{"formula": "PdPt3Ge8", "sg": "Pm-3m", "case": "on the lattice of PdPt3Sn8", "xc": "DFT-PBEsol", "R(589 nm) [%]": 69.49, "extinction coefficient k at 589 nm": 3.921, "extinction coefficient k at 193 nm": 2.217}
{"formula": "trigonal rubidium silver chromium iodide (Rb2AgCrI6)", "sg": "P-3m1, trigonal", "case": "spins ferromagnetic", "xc": "DFT-HSE06", "calculated energy gap [eV]": 1.57}